## PtZn₈ (#139), constrained to the PtAu₈ lattice
PBEsol results
electronic DOS in a window of about ±0.2 eV centered on the Fermi energy: 0.350 states/eV per atom
elastic constant C11: -7.94 GPa
elastic constant C12: 73.38 GPa
elastic constant C13: 13.65 GPa
elastic constant C33: 44.84 GPa
elastic constant C44: -43.76 GPa

## Hg₇Al (#225)
PBEsol+D3(BJ)-ATM results
electronic DOS in a window of about ±0.2 eV centered on the Fermi energy: 0.301 states/eV per atom

## VZrCN (P4mm), on the lattice of TiZrCN
PBEsol results
electronic DOS in a window of about ±0.2 eV centered on the Fermi energy: 0.542 states/eV per atom

## Ta2CuCo3Ni2 (Cmmm)
mBEEF results
electronic DOS in a window of about ±0.2 eV centered on the Fermi energy: 0.351 states/eV per atom

## Ru₃Ga (#221)
AM05+SOC results
electronic DOS in a window of about ±0.2 eV centered on the Fermi energy: 1.500 states/eV per atom

## La2Ni3MnGa4 (P-4m2)
r2SCAN results
electronic DOS in a window of about ±0.2 eV centered on the Fermi energy: 0.725 states/eV per atom
spin polarization near the Fermi level: 10.42 %
G_H: 26.18 GPa
isotropic Young's modulus in the Voigt–Reuss–Hill (VRH) scheme: 71.93 GPa
elastic constant C11: 139.4 GPa
elastic constant C12: 55.95 GPa

## CaIrGaSn (#36), under 1 GPa
r²SCAN+SOC results
electronic DOS in a window of about ±0.2 eV centered on the Fermi energy: 0.441 states/eV per atom

## VNi₂Al (#123), -2% isotropic strain within the (001) plane
PBEsol results
electronic DOS in a window of about ±0.2 eV centered on the Fermi energy: 0.917 states/eV per atom
average Fermi velocity: 3.114 10⁵ m/s
E_strained − E_unstrained: 4.631 meV per atom
direction-averaged in-plane stress σ_ip (positive for tension): -3.739 GPa

## Ca2PdAu3In2 (P3m1)
HSE06 results
electronic DOS in a window of about ±0.2 eV centered on the Fermi energy: 0.381 states/eV per atom

## Sc₅Sb₄S (#71)
LDA results
electronic DOS in a window of about ±0.2 eV centered on the Fermi energy: 0.291 states/eV per atom

## Ni₅Ag₂Sb (#139)
PBEsol results
electronic DOS in a window of about ±0.2 eV centered on the Fermi energy: 0.722 states/eV per atom
G_H: 60.33 GPa
isotropic Young's modulus in the Voigt–Reuss–Hill (VRH) scheme: 162.4 GPa
elastic constant C11: 243.5 GPa
elastic constant C12: 122.7 GPa
elastic constant C13: 160.0 GPa

## La4Ir3Ga (Pmm2), at 3 GPa
vdW-DF-cx results
electronic DOS in a window of about ±0.2 eV centered on the Fermi energy: 0.576 states/eV per atom